| formula | symmetry | system | functional | result |
|---|---|---|---|---|
| rhombohedral Cu5Ag2 | R-3m | - | PBEsol | ΔEf 0.10 eV atom⁻¹ |
| hexagonal Zn2IrGe(0001) | P63/mmc | 16.4 Å thick | PBEsol | work function Φ 3.95 eV |